With ωB97M-V//ωB97X-D3(BJ), we obtain for gaseous Si(OMe)2(OEt) (name: ethoxodimethoxosilicon) (remark: not checked against measurements) a VIE of 7.45 eV, an IP_ad of 5.86 eV, an E(neutral) − E(anion) with both at the neutral equilibrium geometry of 0.58 eV, an adiabatic electron affinity of 1.55 eV and a vertical detachment energy of the anion of 2.39 eV.
With ωB97M-V//ωB97X-D3(BJ), we obtain for gaseous Hf(OMe)3 (name: trimethoxohafnium) (remark: not checked against measurements) a VIE of 6.22 eV, an IP_ad of 5.93 eV, an E(neutral) − E(anion) with both at the neutral equilibrium geometry of 0.28 eV, an adiabatic electron affinity of 0.34 eV and a vertical detachment energy of the anion of 0.36 eV.
Calculations on gaseous AlHI (name: hydridoiodoaluminium) with PBE0-D3(BJ)//ωB97X-D3(BJ) (remark: not checked against measurements) yield a VIE of 8.00 eV, an E(neutral) − E(anion) with both at the neutral equilibrium geometry of 1.23 eV, an adiabatic electron affinity of 1.77 eV and a vertical detachment energy of the anion of 2.11 eV.
Calculations on gaseous Mg(vinyl)Cl (name: chloro(vinyl)magnesium) with B2GP-PLYP-D3(BJ)//ωB97X-D3(BJ) (remark: not checked against measurements) yield a VIE of 9.93 eV, an IP_ad of 8.98 eV, an adiabatic electron affinity of 0.62 eV and a vertical detachment energy of the anion of 1.29 eV.
With PBE0-D3(BJ)//ωB97X-D3(BJ), we obtain for gaseous Cu(acac)(CO) (name: (acetylacetonato)(carbonyl)copper) (remark: not checked against measurements) a VIE of 8.26 eV and an IP_ad of 7.91 eV.
Calculations on gaseous GaH2(SMe) (name: dihydrido(methanethiolato)gallium) with ωB97M-V//ωB97X-D3(BJ) (remark: not checked against measurements) yield a VIE of 9.27 eV, an IP_ad of 8.84 eV, an adiabatic electron affinity of 0.36 eV and a vertical detachment energy of the anion of 1.22 eV.
Calculations on gaseous SnCl4(NMe3) (name: tetrachloro(trimethylamine)tin) with r2SCAN-D4//ωB97X-D3(BJ) (remark: not checked against measurements) yield a VIE of 9.85 eV, an adiabatic ionization energy (cation is a weakly bound complex of fragments) of 7.96 eV, an E(neutral) − E(anion) with both at the neutral equilibrium geometry of 0.93 eV, an adiabatic electron affinity of 2.24 eV and a vertical detachment energy of the anion of 3.01 eV.
Calculations on gaseous RhCp(PMe3) (name: (cyclopentadienyl)(trimethylphosphine)rhodium) with PBE0-D3(BJ)//ωB97X-D3(BJ) (remark: not checked against measurements; a ground state's spin is unsure) yield a VIE of 5.95 eV, an IP_ad of 5.62 eV, an E(neutral) − E(anion) with both at the neutral equilibrium geometry of 0.32 eV and an adiabatic electron affinity of 0.65 eV.
With B2GP-PLYP-D3(BJ)//ωB97X-D3(BJ), we obtain for gaseous HfH (name: hafnium monohydride) (remark: not checked against measurements; includes a large, rough spin-orbit shift) a VIE of 6.81 eV and an IP_ad of 6.75 eV.
Calculations on gaseous AlMe (name: methylaluminium) with r2SCAN-D4//ωB97X-D3(BJ) (remark: this method's mean absolute error is over its lab check's limit) yield a VIE of 7.59 eV.
With r2SCAN-D4//ωB97X-D3(BJ), we obtain for gaseous AlCl3(NH3) (name: amminetrichloroaluminium) (remark: not checked against measurements) a VIE of 10.21 eV, an IP_ad of 10.04 eV, an E(neutral) − E(anion) with both at the neutral equilibrium geometry of 0.21 eV, an adiabatic electron affinity of 0.40 eV and a vertical detachment energy of the anion of 0.45 eV.
Calculations on gaseous ZnEtPh (name: ethyl(phenyl)zinc) with ωB97M-V//ωB97X-D3(BJ) (remark: not checked against measurements) yield a VIE of 8.86 eV and an IP_ad of 8.43 eV.